First-principles data

BLYP gives Zn incorporated on the Mn sublattice in MnRbSb (#129) (under -1.5% of biaxial strain in the (001) plane (on the ordered crystal's own axes), 1 in 8) a total spin moment per cell of 5 μ_B and a highest spin magnetic moment among all atomic sites of 3.872 μ_B.